{"compound": "NiInZrTe3", "space_group": "P21/m", "method": "r2SCAN+rVV10", "Vzz(Ni) [×10²¹ V/m²]": 3.72, "asymmetry parameter η of the Ni EFG tensor": 0.90, "magnitude of the Ni quadrupole coupling constant [MHz]": 14.6, "highest pure quadrupole resonance frequency of nickel [MHz]": 8.21, "Vzz(In) [×10²¹ V/m²]": 3.38, "asymmetry parameter η of the In EFG tensor": 0.56}